According to EV93, Hg2Zn3Te5 (Cm) has a CBM effective mass of 0.07 m0.